DFT results

With r2SCAN+rVV10, we obtain for a (010)-oriented Te5 Ti1 surface (space group Cmcm) (2 Te termination above Te) an E_cleav of 18.3 meV/Å² and an isotropic part of the surface stress tensor (positive for tension) of -0.1 N/m.

Calculations on a (001)-oriented C34H18O20Sr5 surface (space group P-1) (2 H termination above half a plane of H, 2 C and 2 C) with r2SCAN+rVV10 yield an E_cleav of 13.9 meV/Å² and an isotropic part of the surface stress tensor (positive for tension) of 0.1 N/m.

Calculations on a (010)-oriented C10H13O11Pr surface (space group P-1) (2 H (out of H3O) termination above HO (out of H3O) and CH3) with r2SCAN+rVV10 (remark: 4f levels left out) yield an E_cleav of 25.6 meV/Å² and an isotropic part of the surface stress tensor (positive for tension) of -0.1 N/m.

With r2SCAN+rVV10, we obtain for a (100)-oriented CH3N5OZn surface (space group Pbcm) (H termination above O) an E_cleav of 32.5 meV/Å² and an isotropic part of the surface stress tensor (positive for tension) of 0.3 N/m.

With r2SCAN+rVV10, we obtain for the (0001) face of sulphotsumoite (Bi3Te2S) (S termination above Bi) an E_cleav of 18.9 meV/Å² and an isotropic part of the surface stress tensor (positive for tension) of 0.2 N/m.

With r2SCAN+rVV10, we obtain for a (001)-oriented S3 Sb2 surface (space group P-1) (S termination above S and Sb) an E_cleav of 19.6 meV/Å² and an isotropic part of the surface stress tensor (positive for tension) of -0.1 N/m.

Calculations on a (001)-oriented F12 Ta2 V1 surface (space group P-1) (F termination above F, F and Ta) with r2SCAN+U+rVV10 yield an E_cleav of 18.1 meV/Å² and an isotropic part of the surface stress tensor (positive for tension) of 0.0 N/m.

With r2SCAN+rVV10, we obtain for a (001)-oriented C3H4KN7O surface (space group P21) (H termination above HNO) an E_cleav of 54.4 meV/Å², an ESS − EV (filled surface states) of 0.61 eV, a depth of empty surface states below the conduction band minimum of 0.30 eV and an isotropic part of the surface stress tensor (positive for tension) of 0.1 N/m.

With r2SCAN+rVV10, we obtain for a (010)-oriented C8H8CoN4O2S2 surface (space group P21/c) (H termination above H and C) an E_cleav of 14.5 meV/Å² and an isotropic part of the surface stress tensor (positive for tension) of 0.0 N/m.

With r2SCAN+rVV10, we obtain for a (001)-oriented Cd1 Cl2 O2 Pb2 surface (space group C2/m) (Cl termination above Pb) an E_cleav of 23.8 meV/Å² and an isotropic part of the surface stress tensor (positive for tension) of 0.1 N/m.

Calculations on a (001)-oriented F12 Ni1 Sb2 surface (space group P-1) (F termination above F, F and Sb) with r2SCAN+U+rVV10 yield an E_cleav of 18.9 meV/Å² and an isotropic part of the surface stress tensor (positive for tension) of 0.0 N/m.

Calculations on a (0001)-oriented beta-GaS surface (space group P63/mmc) (S termination above Ga) with r2SCAN+rVV10 yield an E_cleav of 16.3 meV/Å² and an isotropic part of the surface stress tensor (positive for tension) of 0.0 N/m.